DFT results

When Cu on Zn's site next to a vacancy of O in wurtzite ZnO (space group P63mc) (charge +2, spin 1/2, about Cs symmetry, nucleus: O with 1 Cu at 1.89 Å and 3 Zn at 1.99 to 2.02 Å, 1.89 Å from the atom with the most spin) is calculated with r2SCAN on HSE06 geometries, the ¹⁷O quadrupolar coupling constant C_Q is -3.00 MHz and the Voronoi spin population of the atom is 0.135 electrons.
We ran rev-vdW-DF2 on an adlayer of Me-amd on Ni/Si-terminated NiSi(010) (axes b < a < c) (1.16 nm² cell, Me-amd: N,N'-dimethylacetamidinate) and found that its work function of the adsorbate-covered surface at 3.5 per nm² is 1.74 eV and its mean atoms-in-molecules (Bader) net charge per adsorbate at 3.5 per square nanometre is -0.98 e.